{"compound": "wurtzite GaN", "space_group": "P63mc, #186", "system": "Pd_Ga, charge +1, spin 1, about C3v symmetry, nucleus: Ga with 4 N at 1.93 to 2.00 Å, 3.23 Å from the atom with the most spin, mean of 3 alike", "method": "HSE06", "remark": "the isotropic part lacks core polarization", "⁶⁹Ga A-tensor eigenvalue of least magnitude [MHz]": 5.82, "⁶⁹Ga A-tensor eigenvalue of intermediate magnitude [MHz]": 6.30, "largest-magnitude principal value of the ⁶⁹Ga hyperfine tensor [MHz]": 9.57}
{"compound": "monoclinic Ga2O3", "system": "nearest-neighbor Cl_O–Mg_Ga pair, charge +1, spin 1/2, on the O site with 3 Ga at a mean 1.91 Å and the Ga site with 6 O at a mean 2.00 Å, about C1 symmetry, nucleus: Ga with 4 O at 1.81 to 1.92 Å, 1.92 Å from the atom with the most spin", "method": "HSE06", "remark": "the isotropic part lacks core polarization", "⁶⁹Ga A-tensor eigenvalue of least magnitude [MHz]": -74.3, "⁶⁹Ga A-tensor eigenvalue of intermediate magnitude [MHz]": -79.5, "largest-magnitude principal value of the ⁶⁹Ga hyperfine tensor [MHz]": -82.5}